An ordered monolayer of the aminosilane C10H17NSi (O-H* + R-SiMe2(NMe2) → O-SiMe2R* + HNMe2, R = phenyl) on hydroxylated rutile SnO2(110), with 4.7 terminal OH and 4.7 bridging OH per nm² (3.11 molecules per nm², 2 per cell) was studied in r2SCAN+rVV10 on rev-vdW-DF2 geometries (remark: not checked against measurements; sensitive to the slab's thickness), where its monolayer formation energy per molecule from the uncoated substrate and the vapor (negative values favorable) equals -0.42 eV.
Within transition-state theory on ωB97M(2)//PBE0-D3(BJ), the gas-phase reaction In(NMe2)3 → InH(NMe2)2 + MeN=CH2 (remark: not checked against measurements) is found to have a log10 of the HPL rate constant k∞ in s⁻¹ at 300 °C of -1.7 and a log10 of the HPL rate constant k∞ in s⁻¹ at 400 °C of 0.7.
Within G0W0@ωB97X-D3(BJ)//ωB97X-D3(BJ), gaseous HOCl (name: hypochlorous acid) (remark: not checked against measurements) is found to have an ionization energy of occupied level 6, counted from the highest, degenerate levels grouped of 25.5 eV and an ionization energy of occupied level 7, counted from the highest, degenerate levels grouped of 33.5 eV.
Within r2SCAN+rVV10, ZnEt2 adsorbed on graphite(0001) (coverage 0.77 per nm², intact) is found to have a min. nonbonded d(Zn···C), Zn in adsorbate, C in surface of 3.45 Å.
Within r2SCAN+rVV10, the reaction Al-O + HCl → Al-Cl + H-O of one molecule with one Al-O bond in LaAlO₃ (amorphous) (at one 1.74 Å bond picked for a low transition state and for a low product, with the attacked Al bonded to 4 O, and the leaving O to 2 Al and 1 La at angles of 121° and 143° to the bond) (remark: this method missed its lab check on reaction energies; a learned potential made the glass; other bonds change too; the search is unsure in glasses with a metal; the molecule splits at another bond first; the attacked bond doesn't fully break) is found to have a free energy change of the reaction at 25 °C with every gaseous species at 1 bar of -0.98 eV, a free energy change of the reaction at 400 °C with every gaseous species at 1 bar of -0.37 eV and a free energy change of the reaction at 900 °C with every gaseous species at 1 bar of 0.41 eV.
Within r2SCAN ΔSCF on r2SCAN+rVV10 geometries, a Cl atom (bonded to Hf of the surface) of reacted WCl6 (split into Cl5W (on Hf and O) and Cl (on Hf)) on a-HfO₂ (6.7 OH/nm²) (coverage 0.84 per nm²) (remark: not checked against measurements; one small patch, and a learned potential made the glass; other products may be lower) is found to have a Cl 2p3/2 BE shift (reference: Cl attached to W in WCl₆ vapor) of -3.11 eV, an initial-state component of the Cl 2p3/2 binding energy shift with respect to Cl bound to W in gaseous WCl₆ of -2.67 eV and a screening contribution to the Cl 2p3/2 binding energy shift with respect to Cl bound to W in gaseous WCl₆ of -0.44 eV.
Within r2SCAN molecular dynamics, a primary N recoil in hexagonal gallium nitride (P6₃mc) (wurtzite structure, bonded to 4 Ga, 192-atom cell at 0 K, kicked along [-0.79 -0.21 1 -0.34], 40° from pointing at a bonded neighbour, on a line that passes 1.2 Å from the Ga atom 1.5 Å ahead, one trajectory after a recoil of 42.8 eV) is found to have a number of gallium vacancies remaining of 0.00, a number of nitrogen vacancies remaining of 1, a final count of defect atoms (interstitials + shifted atoms + antisites) of 2, a like-atom replacement count of 1 and a distance between the initial and final positions of the primary knock-on atom (PKA) of 3.1 Å.
Within DD-RSH-CAM, Be on Al's site in GaAl7N8 (Cm) (an ordered alloy, on the 4b site with 4 N neighbours at a mean 1.89 Å) (remark: a further charge may be stable; this method missed its lab check) is found to have a highest stable charge state of 1 e.
Within LAK with a full core hole on r2SCAN geometries, the mean spectrum of 8 random O atoms in amorphous GaZnO_x (Ga/Zn = 1/5) (defect-free, quenched sample 7, 1 eV broadening, energy scale calibrated to ZnO's measured peak) (remark: such values missed their lab check; a learned potential made the glass) is found to have an E_onset (O K-edge, σ = 0.25 Mb) of 531.92 eV, a spectral centroid Ec of the oxygen K-edge absorption in the range 528 to 548 eV of 538.64 eV, an oxygen K-edge absorption peak energy (1st of 2 peaks) of 534.4 eV and an O K-edge XAS peak position (peak 2 of 2) of 536.7 eV.
Within ωB97M-V/C-PCM//B3LYP-D4 with no outer waters, the reaction [TaO(OH)₄(H₂O)]⁻(aq) + C₇H₆O₃(aq) ⇌ [TaO(C₇H₄O₃)(OH)₂(H₂O)]⁻(aq) + 2 H₂O (ligand, in any protonation state: salicylate) (remark: not checked against measurements, and ωB97M-V/SMD's mean absolute error on binding constants is 9.3 log units) is found to have a log K value for the reaction at 25 °C of 9.3.
the SiF₃-BH₃⁻ Si-B bond cleaved by HF₂⁻ in water (cluster model of boron-doped silicon) (3 further explicit waters, etchant at 1 mol/L, associative path) was studied in ωB97M-V/C-PCM//B3LYP-D4 (remark: this method missed its lab check; continuum solvation is poor at so high a charge), where its activation free energy at 25 °C (largest rise from the reactants or any earlier minimum) equals 117.7 kJ/mol and its log₁₀(k_TST/s⁻¹) per bond (25 °C, [etchant] = 1 M) equals -7.8.
Within spin-polarized r2SCAN+rVV10 on geometries relaxed without spin, a ferroelectric Pca2_1 Hf₀.₅Zr₀.₅O₂(001) film sandwiched between Ta-terminated TaN(111) electrodes under short-circuit conditions (8 cation planes thick, ordered alloy, rock-salt TaN strained to fit the film, abrupt single-domain model, polarization counted from cubic fluorite, with 1 O added for each outermost cation at its top interface) (remark: not checked against measurements; an electrode reconstructed) is found to have an energy asymmetry between the polar states, E(Pup) − E(P_down) of 0.30 J/m².